Within harmonic transition-state theory on r2SCAN+rVV10//rev-vdW-DF2, the reaction N2H4* → 2 NH2* on Mo(110) precovered with 10.7 O per nm² (1.12 nm² cell) (remark: the same calculation in rev-vdW-DF2 missed its lab check on clean surfaces' barriers; the layer has a lower arrangement that the search missed; any barrier to entering the layer is left out) is found to have a log10 of the reactive sticking coefficient at 300 °C, neglecting site blocking by the layer of 0.0.
Within harmonic transition-state theory on rev-vdW-DF2, the reaction AlH3(N(CH3)3)* → AlH3* + N(CH3)3* on Ru(0001) precovered with 13.8 Al per nm² (1.02 nm² cell) (remark: this method missed its lab check on clean surfaces' barriers; the surface itself rearranges; no saddle, as the path falls straight to the products; may be too fast, as any rise to the separated fragments isn't counted) is found to have a log10 of the reaction probability per incident gas molecule at 300 °C of 0.0.